First-principles data

[DFT (PBEsol)] Co at the Rh(111)/TaN(0001) coincidence interface with N-terminated WC-type TaN, 1.00 nm² of interface per solute atom, surface cell ratio 16:13, relative rotation 13.9°, residual TaN strain 1.5% / 1.5% (remark: the same calculation in r2SCAN missed its lab check; an idealized interface, with no sites tried inside the TaN; the fracture surfaces are metastable): Rice-Wang change in the work of separation per solute atom (negative if embrittling) (solute on the TaN fracture surface) = 0.14 eV